Calculated properties

B3LYP-D4/C-PCM with no outer waters gives [Zr(C₃H₆NO₂)(OH)₃(H₂O)](aq) (distorted octahedral, singlet, ligand bound by 1 amine N and 1 carboxyl O; ligand, in any protonation state: L-alaninate) a bond length from Zr to the ligand's carboxyl O of 2.158 Å, a bond length from Zr to the ligand's amine N of 2.391 Å, a shortest bond length from Zr to hydroxide of 1.996 Å, a longest bond length from Zr to hydroxide of 2.010 Å and a bond length from Zr to water of 2.379 Å.
B3LYP-D4/C-PCM with no outer waters gives aqueous [Zr(C2H4NO2)(OH)3(H2O)] (distorted octahedral, singlet, ligand bound by 1 amine N and 1 carboxyl O; ligand, in any protonation state: glycinate) a bond length from Zr to the ligand's carboxyl O of 2.161 Å, a bond length from Zr to the ligand's amine N of 2.405 Å, a shortest bond length from Zr to hydroxide of 1.996 Å, a longest bond length from Zr to hydroxide of 2.009 Å and a bond length from Zr to water of 2.377 Å.
B3LYP-D4/C-PCM with no outer waters gives [Zr(C₂O₄)(OH)₃(H₂O)]⁻ in aqueous solution (distorted octahedral, singlet, ligand bound by 2 carboxyl O; ligand, in any protonation state: oxalate) a bond length from Zr to the ligand's carboxyl O of 2.212 Å, a bond length from Zr to hydroxide of 2.007 Å and a bond length from Zr to water of 2.375 Å.
B3LYP-D4/C-PCM with no outer waters predicts that aqueous [Zr(C3H2O4)(OH)2(H2O)3] (distorted pentagonal bipyramidal, singlet, ligand bound by 2 carboxyl O; ligand, in any protonation state: malonate) has a bond length from Zr to the ligand's carboxyl O of 2.151 Å, a shortest bond length from Zr to hydroxide of 1.988 Å, a longest bond length from Zr to hydroxide of 2.038 Å, a shortest bond length from Zr to water of 2.312 Å and a longest bond length from Zr to water of 2.360 Å.
B3LYP-D4/C-PCM with no outer waters predicts that aqueous [Zr(CHO2)(OH)3(H2O)2] (distorted octahedral, singlet, ligand bound by 1 carboxyl O; ligand, in any protonation state: formate) has a bond length from Zr to the ligand's carboxyl O of 2.191 Å, a shortest bond length from Zr to hydroxide of 1.985 Å, a longest bond length from Zr to hydroxide of 2.003 Å, a shortest bond length from Zr to water of 2.312 Å and a longest bond length from Zr to water of 2.356 Å.